Relaxed structures from a DFT study of Al(Me-amd)Cl2 adsorbed on Al/Cu-terminated η2-CuAl(001) (axes b < c < a)

They can include metastable forms and reference structures, such as a clean host or a free molecule. Learned potentials proposed many of the starting structures, and made any amorphous part.

A slab (Al61C4Cl2Cu55H9N2), relaxed in rev-vdW-DF2 with the first 80 atoms held:
133
Lattice="11.861 0 0 -5.7262 10.3872 0 0 0 30" pbc="T T F"
Al 3.222 1.439 6
Cu 5.719 1.651 6.026
Al -0.295 3.516 6
Cu 2.202 3.728 6.026
Al 8.048 5.594 6
Cu -1.315 5.806 6.026
Al 4.531 7.671 6
Cu 7.028 7.883 6.026
Al 1.013 9.749 6
Cu 3.511 9.961 6.026
Al 8.217 1.863 6.053
Al 4.699 3.94 6.053
Al 1.182 6.018 6.053
Al -2.335 8.095 6.053
Al 6.008 10.173 6.053
Cu 1.074 1.818 7.314
Cu 9.417 3.895 7.314
Cu 5.9 5.973 7.314
Cu 2.382 8.05 7.314
Cu -1.135 10.128 7.314
Cu 10.333 1.429 7.399
Cu 6.815 3.507 7.399
Cu 3.298 5.584 7.399
Cu -0.219 7.662 7.399
Cu -3.737 9.739 7.399
Al 5.745 1.694 8.638
Al 2.228 3.772 8.638
Al -1.29 5.849 8.638
Al 7.054 7.926 8.638
Al 3.536 10.004 8.638
Al 2.954 0.985 8.86
Al -0.563 3.063 8.86
Al 7.78 5.14 8.86
Al 4.263 7.217 8.86
Al 0.745 9.295 8.86
Al 0.163 0.276 9.083
Al 8.507 2.353 9.083
Al 4.989 4.431 9.083
Al 1.472 6.508 9.083
Al -2.046 8.586 9.083
Cu 7.436 0.541 10.321
Cu 3.919 2.618 10.321
Cu 0.401 4.696 10.321
Cu -3.116 6.773 10.321
Cu 5.227 8.851 10.321
Cu 4.834 0.152 10.406
Cu 1.317 2.229 10.406
Cu -2.201 4.307 10.406
Cu 6.143 6.384 10.406
Cu 2.625 8.462 10.406
Al 9.552 0.107 11.668
Cu 0.189 0.319 11.694
Al 2.686 0.531 11.72
Al 6.035 2.185 11.668
Cu 8.532 2.397 11.694
Al -0.832 2.608 11.72
Al 2.517 4.262 11.668
Cu 5.015 4.474 11.694
Al 7.512 4.686 11.72
Al -1 6.34 11.668
Cu 1.497 6.551 11.694
Al 3.995 6.763 11.72
Al -4.518 8.417 11.668
Cu -2.02 8.629 11.694
Al 0.477 8.841 11.72
Cu 7.404 0.486 12.982
Cu 3.886 2.564 12.982
Cu 0.369 4.641 12.982
Cu -3.148 6.718 12.982
Cu 5.195 8.796 12.982
Cu 4.802 0.097 13.067
Cu 1.284 2.175 13.067
Cu -2.233 4.252 13.067
Cu 6.111 6.33 13.067
Cu 2.593 8.407 13.067
Al 0.214 0.362 14.305
Al 8.557 2.44 14.305
Al 5.04 4.517 14.305
Al 1.523 6.595 14.305
Al -1.995 8.672 14.305
Al 5.788 1.768 14.521
Al 2.271 3.842 14.532
Al -1.222 5.911 14.53
Al 7.068 7.999 14.536
Al 3.576 10.074 14.527
Al 2.991 1.032 14.744
Al -0.519 3.094 14.736
Al 4.269 7.277 14.739
Al 0.763 9.336 14.747
Al 7.807 5.18 14.754
Cu 6.733 3.371 16.043
Cu 10.238 1.295 16.065
Cu 3.235 5.447 16.074
Cu -2.861 7.176 16.08
Cu -0.346 7.532 16.12
Cu -3.793 9.589 16.055
Cu 7.683 0.978 16.188
Cu 4.182 3.064 16.184
Cu 0.656 5.15 16.197
Cu 5.515 9.294 16.209
Al 0.586 0.999 17.093
Al 8.929 3.095 17.136
Al 5.46 5.191 17.126
Al 1.911 7.231 17.101
Cu 3.027 1.133 17.231
Al 5.451 1.219 17.232
Cu -0.483 3.227 17.225
Cu 4.415 7.382 17.231
Cu 0.799 9.427 17.237
Al 1.991 3.385 17.302
Cu 7.873 5.293 17.258
Al 3.299 9.606 17.289
Al -1.489 5.508 17.439
Al 6.989 7.674 17.478
Al -1.79 9.127 17.46
N -2.217 8.948 19.402
Al 8.159 5.897 19.482
N -4.359 7.941 19.488
H -0.15 9.217 19.631
Cl -1.405 5.98 19.821
H 5.516 7.272 19.752
C -3.347 8.727 20.042
H 5.738 8.997 20.097
C 6.197 8.002 20.213
C -1.068 9.409 20.208
H 4.616 0.104 20.409
H -0.995 8.85 21.151
H 6.297 7.744 21.274
Cl 7.461 5.187 21.394
C -3.563 9.255 21.435
H -4.526 9.782 21.49
H -2.78 9.954 21.734
H -3.602 8.43 22.166

A slab (Al61C4Cl2Cu55H9N2), relaxed in rev-vdW-DF2 with the first 80 atoms held:
133
Lattice="11.861 0 0 -5.7262 10.3872 0 0 0 30" pbc="T T F"
Al 3.222 1.439 6
Cu 5.719 1.651 6.026
Al -0.295 3.516 6
Cu 2.202 3.728 6.026
Al 8.048 5.594 6
Cu -1.315 5.806 6.026
Al 4.531 7.671 6
Cu 7.028 7.883 6.026
Al 1.013 9.749 6
Cu 3.511 9.961 6.026
Al 8.217 1.863 6.053
Al 4.699 3.94 6.053
Al 1.182 6.018 6.053
Al -2.335 8.095 6.053
Al 6.008 10.173 6.053
Cu 1.074 1.818 7.314
Cu 9.417 3.895 7.314
Cu 5.9 5.973 7.314
Cu 2.382 8.05 7.314
Cu -1.135 10.128 7.314
Cu 10.333 1.429 7.399
Cu 6.815 3.507 7.399
Cu 3.298 5.584 7.399
Cu -0.219 7.662 7.399
Cu -3.737 9.739 7.399
Al 5.745 1.694 8.638
Al 2.228 3.772 8.638
Al -1.29 5.849 8.638
Al 7.054 7.926 8.638
Al 3.536 10.004 8.638
Al 2.954 0.985 8.86
Al -0.563 3.063 8.86
Al 7.78 5.14 8.86
Al 4.263 7.217 8.86
Al 0.745 9.295 8.86
Al 0.163 0.276 9.083
Al 8.507 2.353 9.083
Al 4.989 4.431 9.083
Al 1.472 6.508 9.083
Al -2.046 8.586 9.083
Cu 7.436 0.541 10.321
Cu 3.919 2.618 10.321
Cu 0.401 4.696 10.321
Cu -3.116 6.773 10.321
Cu 5.227 8.851 10.321
Cu 4.834 0.152 10.406
Cu 1.317 2.229 10.406
Cu -2.201 4.307 10.406
Cu 6.143 6.384 10.406
Cu 2.625 8.462 10.406
Al 9.552 0.107 11.668
Cu 0.189 0.319 11.694
Al 2.686 0.531 11.72
Al 6.035 2.185 11.668
Cu 8.532 2.397 11.694
Al -0.832 2.608 11.72
Al 2.517 4.262 11.668
Cu 5.015 4.474 11.694
Al 7.512 4.686 11.72
Al -1 6.34 11.668
Cu 1.497 6.551 11.694
Al 3.995 6.763 11.72
Al -4.518 8.417 11.668
Cu -2.02 8.629 11.694
Al 0.477 8.841 11.72
Cu 7.404 0.486 12.982
Cu 3.886 2.564 12.982
Cu 0.369 4.641 12.982
Cu -3.148 6.718 12.982
Cu 5.195 8.796 12.982
Cu 4.802 0.097 13.067
Cu 1.284 2.175 13.067
Cu -2.233 4.252 13.067
Cu 6.111 6.33 13.067
Cu 2.593 8.407 13.067
Al 0.214 0.362 14.305
Al 8.557 2.44 14.305
Al 5.04 4.517 14.305
Al 1.523 6.595 14.305
Al -1.995 8.672 14.305
Al 5.801 1.768 14.532
Al 2.268 3.841 14.529
Al -1.247 5.916 14.538
Al 7.118 8.006 14.499
Al 3.536 10.036 14.594
Al 4.295 7.23 14.688
Al 0.74 9.35 14.732
Al 2.986 1.04 14.765
Al -0.527 3.116 14.767
Al 7.805 5.194 14.755
Cu 10.255 1.288 16.079
Cu 6.707 3.387 16.1
Cu 3.214 5.443 16.053
Cu -0.27 7.506 16.087
Cu 5.465 9.315 16.13
Cu -3.819 9.595 16.081
Cu 7.748 0.965 16.222
Cu 4.181 3.061 16.177
Cu 0.676 5.143 16.191
Cu -2.853 7.216 16.176
Al 8.948 3.123 17.047
Al 0.595 1.001 17.121
Cu 4.337 7.396 17.106
Al -1.588 9.306 17.093
Al 6.779 7.515 17.238
Cu 0.892 9.433 17.212
Cu 3.058 1.136 17.269
Al 5.538 1.289 17.285
Cu -0.459 3.227 17.273
Al 2.017 3.396 17.321
Al 5.35 5.105 17.345
Cu 7.85 5.314 17.256
Al -1.514 5.48 17.326
Al 1.876 7.176 17.351
Al 3.368 9.598 17.651
H 7.889 1.139 19.287
Al 4.061 7.047 19.349
N 3.695 10.121 19.533
H 9.473 1.889 19.611
C 8.817 1.035 19.867
Cl 4.867 4.977 19.85
Cl 1.877 6.75 19.866
C 4.567 9.637 20.434
N 4.857 8.327 20.509
H 8.551 1.096 20.933
H 10.876 1.232 21.09
H 6.899 8.283 21.153
C 10.977 0.188 21.398
H 5.971 6.797 21.417
C 5.909 7.89 21.438
H -5.539 10.339 21.451
H 10.572 0.082 22.417
H 5.692 8.2 22.471

A slab (Al61C4Cl2Cu55H9N2), relaxed in rev-vdW-DF2 with the first 80 atoms held:
133
Lattice="11.861 0 0 -5.7262 10.3872 0 0 0 30" pbc="T T F"
Al 3.222 1.439 6
Cu 5.719 1.651 6.026
Al -0.295 3.516 6
Cu 2.202 3.728 6.026
Al 8.048 5.594 6
Cu -1.315 5.806 6.026
Al 4.531 7.671 6
Cu 7.028 7.883 6.026
Al 1.013 9.749 6
Cu 3.511 9.961 6.026
Al 8.217 1.863 6.053
Al 4.699 3.94 6.053
Al 1.182 6.018 6.053
Al -2.335 8.095 6.053
Al 6.008 10.173 6.053
Cu 1.074 1.818 7.314
Cu 9.417 3.895 7.314
Cu 5.9 5.973 7.314
Cu 2.382 8.05 7.314
Cu -1.135 10.128 7.314
Cu 10.333 1.429 7.399
Cu 6.815 3.507 7.399
Cu 3.298 5.584 7.399
Cu -0.219 7.662 7.399
Cu -3.737 9.739 7.399
Al 5.745 1.694 8.638
Al 2.228 3.772 8.638
Al -1.29 5.849 8.638
Al 7.054 7.926 8.638
Al 3.536 10.004 8.638
Al 2.954 0.985 8.86
Al -0.563 3.063 8.86
Al 7.78 5.14 8.86
Al 4.263 7.217 8.86
Al 0.745 9.295 8.86
Al 0.163 0.276 9.083
Al 8.507 2.353 9.083
Al 4.989 4.431 9.083
Al 1.472 6.508 9.083
Al -2.046 8.586 9.083
Cu 7.436 0.541 10.321
Cu 3.919 2.618 10.321
Cu 0.401 4.696 10.321
Cu -3.116 6.773 10.321
Cu 5.227 8.851 10.321
Cu 4.834 0.152 10.406
Cu 1.317 2.229 10.406
Cu -2.201 4.307 10.406
Cu 6.143 6.384 10.406
Cu 2.625 8.462 10.406
Al 9.552 0.107 11.668
Cu 0.189 0.319 11.694
Al 2.686 0.531 11.72
Al 6.035 2.185 11.668
Cu 8.532 2.397 11.694
Al -0.832 2.608 11.72
Al 2.517 4.262 11.668
Cu 5.015 4.474 11.694
Al 7.512 4.686 11.72
Al -1 6.34 11.668
Cu 1.497 6.551 11.694
Al 3.995 6.763 11.72
Al -4.518 8.417 11.668
Cu -2.02 8.629 11.694
Al 0.477 8.841 11.72
Cu 7.404 0.486 12.982
Cu 3.886 2.564 12.982
Cu 0.369 4.641 12.982
Cu -3.148 6.718 12.982
Cu 5.195 8.796 12.982
Cu 4.802 0.097 13.067
Cu 1.284 2.175 13.067
Cu -2.233 4.252 13.067
Cu 6.111 6.33 13.067
Cu 2.593 8.407 13.067
Al 0.214 0.362 14.305
Al 8.557 2.44 14.305
Al 5.04 4.517 14.305
Al 1.523 6.595 14.305
Al -1.995 8.672 14.305
Al 5.784 1.789 14.498
Al 2.265 3.842 14.538
Al -1.249 5.918 14.53
Al 7.091 8.011 14.532
Al 3.564 10.019 14.595
Al 4.314 7.239 14.732
Al 0.741 9.329 14.688
Al 2.99 1.034 14.755
Al -0.534 3.12 14.767
Al 7.813 5.195 14.765
Cu 7.727 0.974 16.13
Cu 10.246 1.293 16.079
Cu 6.729 3.365 16.081
Cu 3.187 5.465 16.087
Cu -0.302 7.52 16.053
Cu -3.79 9.587 16.1
Cu 4.179 3.063 16.176
Cu 0.66 5.152 16.191
Cu -2.856 7.217 16.177
Cu 5.447 9.328 16.223
Al 0.623 1.034 17.048
Al 8.933 3.083 17.121
Al 5.399 5.18 17.093
Cu 0.866 9.447 17.105
Al 5.516 1.255 17.237
Cu 4.313 7.412 17.213
Cu 3.072 1.131 17.256
Cu -0.47 3.233 17.273
Al 2.012 3.397 17.326
Cu 7.862 5.304 17.269
Al -1.517 5.484 17.322
Al 6.798 7.55 17.285
Al -1.63 9.227 17.344
Al 1.861 7.185 17.351
Al 3.261 9.66 17.65
Al 0.693 9.037 19.348
H 5.529 9.533 19.296
N 3.559 10.2 19.532
H 11.148 0.897 19.605
Cl -1.51 8.742 19.849
Cl 1.487 6.983 19.867
C 4.99 10.3 19.868
C 8.439 0.349 20.429
N 1.426 10.356 20.505
H 5.169 10.106 20.936
H 6.124 1.74 21.132
H 9.887 1.828 21.068
H 5.273 0.21 21.409
C 6.259 0.686 21.427
C 8.929 1.407 21.386
H 8.201 2.226 21.442
H 9.044 1.005 22.405
H 6.634 0.654 22.461

A slab (Al61C4Cl2Cu55H9N2), relaxed in rev-vdW-DF2 with the first 80 atoms held:
133
Lattice="11.861 0 0 -5.7262 10.3872 0 0 0 30" pbc="T T F"
Al 3.222 1.439 6
Cu 5.719 1.651 6.026
Al -0.295 3.516 6
Cu 2.202 3.728 6.026
Al 8.048 5.594 6
Cu -1.315 5.806 6.026
Al 4.531 7.671 6
Cu 7.028 7.883 6.026
Al 1.013 9.749 6
Cu 3.511 9.961 6.026
Al 8.217 1.863 6.053
Al 4.699 3.94 6.053
Al 1.182 6.018 6.053
Al -2.335 8.095 6.053
Al 6.008 10.173 6.053
Cu 1.074 1.818 7.314
Cu 9.417 3.895 7.314
Cu 5.9 5.973 7.314
Cu 2.382 8.05 7.314
Cu -1.135 10.128 7.314
Cu 10.333 1.429 7.399
Cu 6.815 3.507 7.399
Cu 3.298 5.584 7.399
Cu -0.219 7.662 7.399
Cu -3.737 9.739 7.399
Al 5.745 1.694 8.638
Al 2.228 3.772 8.638
Al -1.29 5.849 8.638
Al 7.054 7.926 8.638
Al 3.536 10.004 8.638
Al 2.954 0.985 8.86
Al -0.563 3.063 8.86
Al 7.78 5.14 8.86
Al 4.263 7.217 8.86
Al 0.745 9.295 8.86
Al 0.163 0.276 9.083
Al 8.507 2.353 9.083
Al 4.989 4.431 9.083
Al 1.472 6.508 9.083
Al -2.046 8.586 9.083
Cu 7.436 0.541 10.321
Cu 3.919 2.618 10.321
Cu 0.401 4.696 10.321
Cu -3.116 6.773 10.321
Cu 5.227 8.851 10.321
Cu 4.834 0.152 10.406
Cu 1.317 2.229 10.406
Cu -2.201 4.307 10.406
Cu 6.143 6.384 10.406
Cu 2.625 8.462 10.406
Al 9.552 0.107 11.668
Cu 0.189 0.319 11.694
Al 2.686 0.531 11.72
Al 6.035 2.185 11.668
Cu 8.532 2.397 11.694
Al -0.832 2.608 11.72
Al 2.517 4.262 11.668
Cu 5.015 4.474 11.694
Al 7.512 4.686 11.72
Al -1 6.34 11.668
Cu 1.497 6.551 11.694
Al 3.995 6.763 11.72
Al -4.518 8.417 11.668
Cu -2.02 8.629 11.694
Al 0.477 8.841 11.72
Cu 7.404 0.486 12.982
Cu 3.886 2.564 12.982
Cu 0.369 4.641 12.982
Cu -3.148 6.718 12.982
Cu 5.195 8.796 12.982
Cu 4.802 0.097 13.067
Cu 1.284 2.175 13.067
Cu -2.233 4.252 13.067
Cu 6.111 6.33 13.067
Cu 2.593 8.407 13.067
Al 0.214 0.362 14.305
Al 8.557 2.44 14.305
Al 5.04 4.517 14.305
Al 1.523 6.595 14.305
Al -1.995 8.672 14.305
Al 5.769 1.765 14.532
Al 2.283 3.869 14.523
Al -1.244 5.918 14.542
Al 7.091 7.996 14.529
Al 3.578 10.052 14.544
Al 2.963 1.05 14.747
Al 4.299 7.242 14.735
Al 0.756 9.311 14.685
Al -0.527 3.117 14.772
Al 7.815 5.189 14.765
Cu 7.7 0.991 16.116
Cu 10.24 1.285 16.092
Cu 6.725 3.362 16.087
Cu 3.149 5.492 16.124
Cu -0.255 7.498 16.07
Cu -3.811 9.598 16.064
Cu 4.194 3.058 16.205
Cu 0.662 5.147 16.201
Cu -2.849 7.223 16.192
Cu 5.473 9.304 16.188
Al 0.592 0.986 17.123
Al 8.925 3.079 17.129
Al 5.396 5.185 17.071
Al -1.576 9.319 17.089
Cu 0.864 9.453 17.104
Cu 3.068 1.126 17.245
Cu 4.309 7.397 17.216
Cu -0.477 3.219 17.278
Al 1.991 3.35 17.253
Cu 7.862 5.31 17.267
Al -1.517 5.472 17.325
Al 6.799 7.551 17.3
Al 5.553 1.33 17.429
Al 3.313 9.625 17.419
Al 1.811 7.212 17.608
H 3.288 5.567 19.388
Al 1.103 9.767 19.357
N 1.578 6.764 19.534
H 1.809 4.627 19.707
Cl 6.02 1.441 19.919
C 2.338 5.572 19.941
Cl 3.269 10.04 19.943
C 0.635 7.177 20.398
N 0.236 8.458 20.427
H -1.845 8.298 20.885
H 2.573 5.59 21.016
H 0.255 5.169 21.122
H -1.118 9.898 21.132
C -0.938 8.822 21.23
H -1.087 6.308 21.331
C 0.007 6.206 21.365
H -0.788 8.599 22.298
H 0.319 6.414 22.401

A slab (Al61C4Cl2Cu55H9N2), relaxed in rev-vdW-DF2 with the first 80 atoms held:
133
Lattice="11.861 0 0 -5.7262 10.3872 0 0 0 30" pbc="T T F"
Al 3.222 1.439 6
Cu 5.719 1.651 6.026
Al -0.295 3.516 6
Cu 2.202 3.728 6.026
Al 8.048 5.594 6
Cu -1.315 5.806 6.026
Al 4.531 7.671 6
Cu 7.028 7.883 6.026
Al 1.013 9.749 6
Cu 3.511 9.961 6.026
Al 8.217 1.863 6.053
Al 4.699 3.94 6.053
Al 1.182 6.018 6.053
Al -2.335 8.095 6.053
Al 6.008 10.173 6.053
Cu 1.074 1.818 7.314
Cu 9.417 3.895 7.314
Cu 5.9 5.973 7.314
Cu 2.382 8.05 7.314
Cu -1.135 10.128 7.314
Cu 10.333 1.429 7.399
Cu 6.815 3.507 7.399
Cu 3.298 5.584 7.399
Cu -0.219 7.662 7.399
Cu -3.737 9.739 7.399
Al 5.745 1.694 8.638
Al 2.228 3.772 8.638
Al -1.29 5.849 8.638
Al 7.054 7.926 8.638
Al 3.536 10.004 8.638
Al 2.954 0.985 8.86
Al -0.563 3.063 8.86
Al 7.78 5.14 8.86
Al 4.263 7.217 8.86
Al 0.745 9.295 8.86
Al 0.163 0.276 9.083
Al 8.507 2.353 9.083
Al 4.989 4.431 9.083
Al 1.472 6.508 9.083
Al -2.046 8.586 9.083
Cu 7.436 0.541 10.321
Cu 3.919 2.618 10.321
Cu 0.401 4.696 10.321
Cu -3.116 6.773 10.321
Cu 5.227 8.851 10.321
Cu 4.834 0.152 10.406
Cu 1.317 2.229 10.406
Cu -2.201 4.307 10.406
Cu 6.143 6.384 10.406
Cu 2.625 8.462 10.406
Al 9.552 0.107 11.668
Cu 0.189 0.319 11.694
Al 2.686 0.531 11.72
Al 6.035 2.185 11.668
Cu 8.532 2.397 11.694
Al -0.832 2.608 11.72
Al 2.517 4.262 11.668
Cu 5.015 4.474 11.694
Al 7.512 4.686 11.72
Al -1 6.34 11.668
Cu 1.497 6.551 11.694
Al 3.995 6.763 11.72
Al -4.518 8.417 11.668
Cu -2.02 8.629 11.694
Al 0.477 8.841 11.72
Cu 7.404 0.486 12.982
Cu 3.886 2.564 12.982
Cu 0.369 4.641 12.982
Cu -3.148 6.718 12.982
Cu 5.195 8.796 12.982
Cu 4.802 0.097 13.067
Cu 1.284 2.175 13.067
Cu -2.233 4.252 13.067
Cu 6.111 6.33 13.067
Cu 2.593 8.407 13.067
Al 0.214 0.362 14.305
Al 8.557 2.44 14.305
Al 5.04 4.517 14.305
Al 1.523 6.595 14.305
Al -1.995 8.672 14.305
Al 2.28 3.845 14.545
Al -1.249 5.916 14.536
Al 7.092 7.995 14.539
Al 3.581 10.06 14.544
Al 5.754 1.743 14.581
Al 4.304 7.256 14.74
Al 0.763 9.317 14.682
Al 2.96 1.053 14.752
Al -0.53 3.119 14.764
Al 7.817 5.187 14.758
Cu -0.275 7.517 16.037
Cu 7.699 1.011 16.13
Cu 10.252 1.294 16.086
Cu 6.736 3.364 16.095
Cu 3.188 5.477 16.097
Cu -3.807 9.605 16.072
Cu 4.23 3.054 16.238
Cu 0.675 5.15 16.197
Cu -2.839 7.239 16.198
Cu 5.479 9.322 16.205
Al 5.425 5.225 17.03
Al 0.618 1.019 17.105
Al 8.949 3.095 17.108
Al -1.566 9.351 17.091
Cu 0.855 9.48 17.1
Cu 3.089 1.145 17.248
Cu 4.321 7.425 17.232
Cu -0.452 3.232 17.268
Al 2.034 3.393 17.328
Cu 7.885 5.325 17.253
Al -1.499 5.486 17.325
Al 1.852 7.217 17.347
Al 6.818 7.573 17.32
Al 3.314 9.689 17.434
Al 5.619 1.329 17.632
H 6.626 3.619 19.277
Al 1.102 9.353 19.376
N 5.726 1.75 19.576
H 4.891 3.734 19.654
C 5.824 3.184 19.888
Cl 1.37 7.152 19.893
Cl 3.13 10.24 19.915
C 5.231 0.964 20.545
N -0.221 10.037 20.558
H 6.083 3.353 20.943
H -2.031 9.178 21.293
H 4.052 2.56 21.416
H -0.596 8.136 21.359
C -0.946 9.165 21.488
C 4.336 1.525 21.618
H 3.415 0.925 21.666
H -0.776 9.454 22.537
H 4.809 1.47 22.611
